crystal	space group	case	method	remark	surface energy γ [J/m2]	measured
PbIn6Hf(BO3)8	R-3	(10-14) surface	DFT (r2SCAN)	-	1.09	-
Ti6TaRu7	R-3	(4-3-11) surface	DFT (r2SCAN)	-	3.03	-
silicon carbide (SiC)	Pa-3	(201) surface	DFT (r2SCAN)	-	2.06	SiC (hexagonal, P63mc): mean surface energy = 3 J/m²
Ga3Al4SbAs6	C2	(11-3) surface	DFT (r2SCAN)	-	0.76	-
NdPbGe	Cmcm	(151) surface	DFT (r2SCAN)	perhaps lowered by a distortion	0.63	-
CdZn2Sn3N6	I-4	(106) surface	r2SCAN+rVV10	-	1.87	-
LiCaY3GeS4	Cm	(010) surface	DFT (r2SCAN)	-	0.60	-
VMn8Si2B9	Cmcm	(010) surface	DFT (r2SCAN)	-	1.91	-